Calculated properties

r2SCAN+rVV10 run on Bi2PbPo4 (space group R-3m) finished: formation energy = -0.2 eV per atom
r2SCAN+U run on CaV0.5Rh0.5O3 (space group Pnma), random substitutional alloy finished: formation energy = -2.5 eV per atom
r2SCAN run on LaAuGe0.75Sn0.25 (space group P63mc), random substitutional alloy finished: formation energy = -1.0 eV per atom
r2SCAN run on Mo3S2Se2 (space group R-3), random substitutional alloy finished: formation energy = -0.7 eV per atom
r2SCAN run on Co21GeWB6 (space group Fm-3m), random substitutional alloy finished: formation energy = -0.1 eV per atom
r2SCAN run on Sr4Hf3O10 (space group I4/mmm) finished: formation energy = -3.5 eV per atom
r2SCAN+rVV10 run on Ge0.867Zn0.133Te (space group R3m), random substitutional alloy finished: formation energy = -0.1 eV per atom
r2SCAN+rVV10 run on C3OY8 (space group R-3m) finished: formation energy = -0.9 eV per atom
r2SCAN run on Cd0.643Mg0.357SiAs2 (space group I-42d), random substitutional alloy finished: formation energy = -0.3 eV per atom
r2SCAN run on La11O24Y5 (space group C2) finished: formation energy = -3.7 eV per atom
r2SCAN+rVV10 run on Sn0.762Mo0.238S2 (space group P-3m1), random substitutional alloy finished: formation energy = -0.5 eV per atom
r2SCAN+U run on Ca0.125Y0.875VO3 (space group Pnma), random alloy finished: formation energy = -3.2 eV per atom
r2SCAN run on LuInSi2O7 (space group C2/m), random substitutional alloy finished: formation energy = -3.0 eV per atom
r2SCAN run on Ti0.25Sn0.75S2 (space group Fd-3m), random substitutional alloy finished: formation energy = -0.7 eV per atom
r2SCAN run on ordered Ga0.25Al0.75N (space group Pm) finished: formation energy = -1.4 eV per atom
r2SCAN+rVV10 run on Nb8PtS20 (space group C2/m) finished: formation energy = -1.1 eV per atom
r2SCAN+rVV10 run on Mo0.359W0.641S2 (space group R3m), random substitutional alloy finished: formation energy = -0.9 eV per atom
r2SCAN run on InV0.75P0.25O4 (space group Cmcm), random substitutional alloy finished: formation energy = -2.3 eV per atom
r2SCAN run on EuNi2Ge2 (space group I4/mmm) finished: formation energy = -0.6 eV per atom
r2SCAN run on BaNb2O11V2 (space group R-3m) finished: formation energy = -2.9 eV per atom
r2SCAN+U run on V0.5Ti1.5O3 (space group C2/c), random substitutional alloy (remark: The cell didn't keep the structure that is given, since the atoms of one kind of site moved 0.10 Å together, so its values are those of a distorted form) finished: formation energy = -3.0 eV per atom
r2SCAN run on orthorhombic In2O12W3 finished: formation energy = -2.2 eV per atom
r2SCAN+U run on Ni0.5Fe0.5Ta2O6 (space group P42/mnm), random substitutional alloy finished: formation energy = -2.8 eV per atom
r2SCAN run on Cu2Zn0.25Fe0.75GeS4 (space group I-42m), random substitutional alloy finished: formation energy = -0.5 eV per atom